Computed values

According to hybrid DFT (HSE06), NaSnN in P63mc, hexagonal has a theoretical minimum direct energy gap of 2.13 eV.
According to r2SCAN+U, barium monoferrite (BaFe2O4) in R3, rhombohedral has a theoretical minimum direct energy gap of 3.67 eV.
According to a learned potential, in random cells that it relaxed and DFT didn't, Sc2Ti2B5C in P-3m1, trigonal (pair: Sc Ti) has an ordering energy from a machine-learned potential of 23 meV atom⁻¹.
At the r2SCAN+U level, Co2MnFe2SnO8 in C2/m shows a maximum atomic magnetic moment μ_max of 4.21 Bohr magnetons, a magnetisation μ_0M of 0.65 T and an energy gain of the FM state over the most stable alternative spin configuration of -69 meV per magnetic atom.
According to DFT (r2SCAN), U3GeN4 in P4/mmm, tetragonal has a density of 11.25 g/cm^3, an E_compound − E_competing phases of 53 meV atom⁻¹, a cohesive energy (E_coh) of 6.34 eV per atom and a DOS(E_F) of 0.72 per eV per atom.
According to DFT (r2SCAN), CuPt11O16 in I-42m has a density of 11.83 g/cm^3, an E_compound − E_competing phases of 28 meV atom⁻¹, a cohesive energy (E_coh) of 4.56 eV per atom and a DOS(E_F) of 0.61 per eV per atom.
At the r2SCAN+rVV10 level, CsAgS in Cmcm, orthorhombic shows a mean atomic volume of 32 Å³/atom.
According to DFT (r2SCAN), TbPt3Ge4 in C2/m, monoclinic has a ΔH_f of -0.6 eV per atom.
According to PBE against the same structure, strontium metaphosphate (SrP2O6) in C2, monoclinic (compare: structure) has a PBE energy relative to the lower-energy structure reported in the trial of 39 meV atom⁻¹.
According to DFT (r2SCAN), La2Mn2Ti2O11 in Cm, monoclinic has a maximum atomic magnetic moment μ_max of 2.44 Bohr magnetons, a magnetisation μ_0M of 0.00 T and an energy gain of the FM state over the most stable alternative spin configuration of -2 meV per magnetic atom.
At the rev-vdW-DF2 level, KPt2Sn2 in R-3m, rhombohedral shows a mean atomic volume of 28 Å³/atom.
At the DFT (r2SCAN) level, NaSi2O4(OH) in Pc, monoclinic shows a theoretical band gap E_g of 5.5 eV.